- β-Si$_{3}$N$_{4}$(0001) (NH$_{2}$: 6.0 nm⁻², NH: 6.0 nm⁻²), band of the Mo-F stretch of F bonded to Mo (2 modes per cell) at the reacting site after the step N-MoF5* + N2H4 → N-MoF4(NHNH2)* + HF (earlier: MoF6 binds at N-H and loses F as HF; one surface proton had also moved), lateral cell size 1.5 nm²: r2SCAN+rVV10 (remark: not checked against measurements; the product may have lower forms; less sure, as it couples to atoms that were held) infrared intensity (per cell, field normal to the surface) 1.0 km/mol